Ca on Ga's site next to F on O's site in β-Ga2O3 (C2/m) (charge +1, spin 1/2, on the O site with 3 Ga at a mean 1.91 Å and the Ga site with 6 O at a mean 2.00 Å, about C1 symmetry, nucleus: Ga with 4 O at 1.80 to 1.90 Å, 1.9 Å from the atom with the most spin) was studied in hybrid DFT (HSE06) (remark: the isotropic part lacks core polarization), where its isotropic ⁶⁹Ga hyperfine coupling a equals -73.6 MHz and its axial ⁶⁹Ga hyperfine coupling b (A∥ = a + 2b) equals 2.00 MHz.

Within DD-PBE0 on HSE06 geometries, an arsenic monovacancy next to a silicon substitutional on arsenic (V_As–Si_As) in zinc-blende gallium arsenide (#216) (charge -1, spin 1/2, about C1 symmetry, nucleus: Ga with 3 As at 2.48 to 2.49 Å, with the most spin) (remark: this charge is never the stable one; the isotropic part lacks core polarization) is found to have an isotropic ⁶⁹Ga hyperfine coupling a of 1937 MHz and an axial ⁶⁹Ga hyperfine coupling b (A∥ = a + 2b) of 62.9 MHz.